r2SCAN+rVV10 run on pristine wurtzite ZnO(101̄0), top Zn atom (originally bonded to 3 O) carrying 2 Cl and 2 N2H4 (the surface has 2 H on its O atoms), 1.34 nm² supercell (remark: a state may be metastable) finished: Zn Bader charge = 1.24 e, overall QTAIM (Bader) charge of the ligands = -1.07 e, outward atomic displacement of Zn = 1.99 Å, shortest Zn-surface bond distance, d_min = 1.93 Å, number of bonds still linking the Zn atom to the surface = 1